Computed values

With HSE03, we obtain for a (110) slab of orthorhombic IrGe in Pnma, no. 62 (9.0 Å thick) (remark: doubtful: it includes the strain energy of another functional's geometry) a surface energy of 1.95 J/m².

Calculations on a (001) slab of orthorhombic Ag₂In in Cmcm, no. 63 (4.8 Å thick) with GGA-PBEsol yield a surface energy of 0.75 J/m².

Calculations on a (101̄0) slab of hexagonal Mg₃La₃Ir₂Au in P6̄2m, no. 189 (13.1 Å thick) with r2SCAN meta-GGA yield a surface energy of 0.90 J/m².

With MACE-MPA-0 (machine-learned potential), we obtain for a (110) slab of monoclinic BaCoTaO₅ in C2/c, no. 15 (10.6 Å thick) a surface energy of 0.68 J/m².

Calculations on the (010) surface of TiTaAl2C4 in C2/m (6.2 Å film) with r2SCAN meta-GGA yield a surface energy of 2.74 J/m².

Calculations on the (11-20) surface of In5P4As in R-3m (7.7 Å film) with DFT-LDA (remark: doubtful: it includes the strain energy of another functional's geometry) yield a surface energy of 0.76 J/m².

With r2SCAN meta-GGA, we obtain for a (100) slab of monoclinic CsSbF₄ in C2, no. 5 (3.8 Å thick) a surface energy of 0.13 J/m².

With HSE06 hybrid DFT, we obtain for a (110) slab of tetragonal SnTe₃ in P4/mmm, no. 123 (15.7 Å thick) (remark: doubtful: it includes the strain energy of another functional's geometry) a surface energy of 0.13 J/m².

Calculations on the (10-10) surface of Y3FeAl3Sn2 in P-62m (12.4 Å film) with HSEsol (remark: doubtful: it includes the strain energy of another functional's geometry) yield a surface energy of 1.27 J/m².

With GGA-PBEsol, we obtain for the (100) surface of PbCd4Te5 in Imm2 (9.2 Å film) a surface energy of 0.23 J/m².

With rVV10, we obtain for the (110) surface of TaRu3Al2 in P4/mmm (4.3 Å film) (remark: doubtful: it includes the strain energy of another functional's geometry) a surface energy of 2.52 J/m².

With r2SCAN meta-GGA, we obtain for a (110) slab of orthorhombic Rh₃Co₇ in Amm2, no. 38 (7.8 Å thick) a surface energy of 2.33 J/m².

Calculations on a (110) slab of cubic MgCuP in F4̄3m, no. 216 (4.1 Å thick) with optB88-vdW (remark: doubtful: it includes the strain energy of another functional's geometry) yield a surface energy of 0.92 J/m².

With GGA-PBEsol, we obtain for the (010) surface of Cs2HOCl in P21/m (9.3 Å film) a surface energy of 0.17 J/m².

Calculations on a (100) slab of orthorhombic In₂Ga₃As₂Sb₃ in Imm2, no. 44 (8.6 Å thick) with vdW-DF3-opt1 (remark: doubtful: it includes the strain energy of another functional's geometry) yield a surface energy of 0.59 J/m².

Calculations on a (001) slab of tetragonal CsO₄Br in I4₁/amd, no. 141 (18.5 Å thick) with r2SCAN meta-GGA yield a surface energy of 0.11 J/m².